Simulation summary

Zr2GeSiO8 [I-4], Ge_Zr^0 center (site 2 of 2), relative to the pure elements, supercell of 24 atoms by PBEsol (remark: doubtful: it includes the strain energy of another functional's geometry) → defect formation energy 8.32 eV